Simulation summary

| Formula | Space group | Functional | Density [g/cm3] | Energy relative to the most stable decomposition products [meV/atom] | Atomisation energy per atom [eV/atom] | Density of states at the Fermi level [per eV per atom] |
|---|---|---|---|---|---|---|
| VCu | P4/mmm, tetragonal | r²SCAN | 7.50 | 35 | 4.25 | 0.73 |